DFT-r2SCAN gives CsAuH4 [C2/c] a nearest neighbours (Au–H) of 1.63 Å and a nearest neighbours (Cs–H) of 3.17 Å. DFT-r2SCAN gives BiNiSe [No. 198] a plasma frequency of 2.75 eV, a rms Fermi velocity of 3.29 ×10⁵ m/s and a resistivity times mean free path of 23.8 ×10⁻¹⁶ Ω m².